DFT results

monoclinic BaCaN12 (Pm) | HSEsol+SOC (remark: doubtful: the cell and its end members may not have kept one structure) | energy of mixing ΔE_mix (reference states: BaN6 and CaN6, both in space group P21/m): 19.69 meV atom⁻¹